Calculated properties

Q: What does DFT (r2SCAN) give for a Zn atom (bonded to 4 O; 3.90 Å from the defect) at interstitial H (charge +1; as a hydroxyl; nearest metals Zn at 2.3 Å, Zn at 2.5 Å, Zn at 2.5 Å, Zn at 2.6 Å and Zn at 2.7 Å) in amorphous GaZnO_x (Ga/Zn = 1/5) (remark: such values missed their lab check; a learned potential made the glass)?
A: The nuclear quadrupole coupling constant C_Q of ⁶⁷Zn is 23.3 MHz and the asymmetry parameter of the nuclear quadrupole interaction is 0.89.

Task: estimate the LAK on r2SCAN geometries result for a Zn atom (bonded to 4 O; 2.49 Å from the defect) at an O vacancy (charge +2; the missing O was bonded to 2 In and 2 Zn; nearest metals In at 2.2 Å, Zn at 2.2 Å, In at 2.4 Å, Zn at 2.5 Å and Zn at 3.2 Å) in amorphous InZnO_x (In/Zn = 1/5) (remark: such values missed their lab check; a learned potential made the glass; the structure isn't a minimum in HSE06).
Answer: nuclear quadrupole coupling constant C_Q of ⁶⁷Zn 24.4 MHz

Q: What does DFT (r2SCAN) give for a Zn atom (bonded to 4 O; 3.91 Å from the defect) (the lower in coupling of 2 such) at an O vacancy (charge +2; the missing O was bonded to 1 Ga and 3 Zn; nearest metals Ga at 2.1 Å, Zn at 2.3 Å, Zn at 2.4 Å, Zn at 2.5 Å and Zn at 3.2 Å) in amorphous GaZnO_x (Ga/Zn = 1/2) (remark: such values missed their lab check; a learned potential made the glass)?
A: The nuclear quadrupole coupling constant C_Q of ⁶⁷Zn is -9.2 MHz and the asymmetry parameter of the nuclear quadrupole interaction is 0.24.

Task: estimate the DFT (r2SCAN) result for a Zn atom (bonded to 4 O at 1.91 to 2.11 Å) (the lower in coupling of 2 such) in amorphous GaZnO_x (Ga/Zn = 1/1) (defect-free, quenched sample 7) (remark: such values missed their lab check; a learned potential made the glass).
Answer: nuclear quadrupole coupling constant C_Q of ⁶⁷Zn 21.1 MHz and asymmetry parameter of the nuclear quadrupole interaction 0.50

Q: What does DFT (r2SCAN) give for a Zn atom (bonded to 4 O at 1.94 to 2.00 Å) in amorphous InZnO_x (In/Zn = 1/2) (defect-free, quenched sample 4) (remark: such values missed their lab check; a learned potential made the glass)?
A: The nuclear quadrupole coupling constant C_Q of ⁶⁷Zn is 18.4 MHz and the asymmetry parameter of the nuclear quadrupole interaction is 0.08.

Task: estimate the LAK on r2SCAN geometries result for a Zn atom (bonded to 4 O; 2.10 Å from the defect) at an O vacancy (charge +2; the missing O was bonded to 2 Ga and 2 Zn; nearest metals Zn at 2.1 Å, Ga at 2.5 Å, Zn at 2.5 Å, Ga at 3.3 Å and Ga at 3.3 Å) in In-Ga-Zn oxide (amorphous, 1:3:6 metal atomic ratio) (remark: such values missed their lab check; a learned potential made the glass; includes a lasting rearrangement of the glass; the sign means little, as η is near 1).
Answer: nuclear quadrupole coupling constant C_Q of ⁶⁷Zn 23.9 MHz

Q: What does DFT (r2SCAN) give for a Zn atom (bonded to 5 O; to 4 O without the defect; 3.82 Å from the defect) at an O vacancy holding one H (charge -1; as H on metal; the missing O was bonded to 2 In and 2 Zn; nearest metals Zn at 1.8 Å, Zn at 2.0 Å, In at 2.1 Å, In at 2.6 Å and Zn at 3.8 Å) in amorphous InGaZnO4 (remark: such values missed their lab check; a learned potential made the glass; it may ionize in a larger cell; metals trap two of the electrons, and in HSE06 such forms are almost never as stable as charge +1)?
A: The nuclear quadrupole coupling constant C_Q of ⁶⁷Zn is -13.8 MHz and the asymmetry parameter of the nuclear quadrupole interaction is 0.42.

Q: What does HSE06 on r2SCAN geometries give for a Zn atom (bonded to 4 O at 1.90 to 2.07 Å) in In-Ga-Zn oxide (amorphous, 5:1:6 metal atomic ratio) (defect-free, quenched sample 7) (remark: such values missed their lab check; a learned potential made the glass)?
A: The nuclear quadrupole coupling constant C_Q of ⁶⁷Zn is 33.3 MHz.

Task: estimate the LAK on r2SCAN geometries result for a Zn atom (bonded to 4 O; 3.10 Å from the defect) at interstitial H (charge -1; as H on metal; nearest metals Zn at 1.6 Å, In at 1.9 Å, Zn at 2.7 Å, Zn at 3.0 Å and Zn at 3.1 Å) in amorphous InZnO_x (In/Zn = 1/3) (remark: such values missed their lab check; a learned potential made the glass; usually not the lowest form at this charge; the sign means little, as η is near 1).
Answer: nuclear quadrupole coupling constant C_Q of ⁶⁷Zn -11.8 MHz

Task: estimate the HSE06 on r2SCAN geometries result for a Zn atom (bonded to 4 O; 3.46 Å from the defect) at an O vacancy holding one H (charge +1; as H on metal; the missing O was bonded to 4 In; nearest metals In at 2.1 Å, In at 2.2 Å, In at 2.4 Å, In at 2.7 Å and Zn at 3.0 Å) in In-Ga-Zn oxide (amorphous, 2:1:3 metal atomic ratio) (remark: such values missed their lab check; a learned potential made the glass).
Answer: nuclear quadrupole coupling constant C_Q of ⁶⁷Zn -27.2 MHz

Q: What does DFT (r2SCAN) give for a Zn atom (bonded to 4 O; 3.19 Å from the defect) at interstitial H (charge -1; as a hydroxyl; nearest metals Ga at 2.5 Å, Ga at 2.5 Å, Ga at 2.6 Å, Ga at 3.0 Å and Ga at 3.1 Å) in amorphous GaZnO_x (Ga/Zn = 2/1) (remark: such values missed their lab check; a learned potential made the glass; metals trap two of the electrons; includes a lasting rearrangement of the glass)?
A: The nuclear quadrupole coupling constant C_Q of ⁶⁷Zn is 16.0 MHz and the asymmetry parameter of the nuclear quadrupole interaction is 0.87.